Calculated properties

## HfInCl<sub>4</sub>F in C2/m, No. 12
r2SCAN+rVV10 results
net magnetic moment μ: 0.00 μ_B/atom

## barium yttrium silver telluride BaYAgTe<sub>3</sub> in Cmcm, No. 63
derived from a calculation of effective masses (r2SCAN on HSE06+D3's structure, without spin-orbit coupling) results
contrast in directionality between electrons and holes from r²SCAN: 1.1

## tin iodide SnI<sub>2</sub> in Cmc2<sub>1</sub>, No. 36
optB86b-vdW results
net magnetic moment μ: 0.00 μ_B/atom

## Zr-Ti-Rh compound ZrTiRh in I4mm, No. 107
r2SCAN+rVV10 results
cell volume per atom: 17.1 A^3/atom

## Rb<sub>2</sub>GeTe<sub>2</sub>Se in C2/m, No. 12
r2SCAN+rVV10 results
net magnetic moment μ: 0.00 μ_B/atom

## strontium niobium oxide SrNb<sub>2</sub>O<sub>6</sub> in P-3, No. 147
HSE06, of the electrons alone, at long wavelengths results
refractive index anisotropy (Δn): 0.326
n: 1.929

## SrTeI in P2<sub>1</sub>/c, No. 14
r2SCAN+rVV10 results
cell volume per atom: 35.8 A^3/atom

## Li-Ag-In compound Li<sub>2</sub>AgIn in F-43m, No. 216
PBEsol with the coupling to phonons results
γ: 4.17 mJ/(mol K²)

## NbSeCl in P6<sub>3</sub>mc, No. 186
r2SCAN+D4 results
E<sub>f</sub>: -1.32 eV per atom

## lanthanum thallium germanide La<sub>3</sub>Tl<sub>4</sub>Ge in I4/mcm, No. 140
r2SCAN results
calculated VBM–CBM gap: 0.00 eV

## nickel palladium hydride NiPdH<sub>2</sub> in R-3m, No. 166
r2SCAN results
density: 9.27 g/cm3
energy relative to competing phases: 67 meV atom⁻¹
cohesion energy: 3.35 eV per atom
electronic density of states at the Fermi level N(E<sub>F</sub>): 0.33 per eV per atom

## SrCd2SbAs in P21/m
r2SCAN+rVV10 results
cell volume per atom: 27.8 A^3/atom

## Ba2NdGaO5 in P21
HSE06 results
remark: 4f levels left out
calculated E<sub>g</sub> (direct): 5.01 eV

## BiRhS in P213
r2SCAN+D4 results
E<sub>f</sub>: -0.52 eV per atom

## Pr<sub>2</sub>O<sub>2</sub>Te in I4/mmm, No. 139
r2SCAN results
E<sub>f</sub>: -3.16 eV per atom

## Dy2Si2As in P63/mmc
PET-OMat results
temperature derivative of pressure at constant volume and 300 K from a machine-learned interatomic potential: 3.28 MPa/K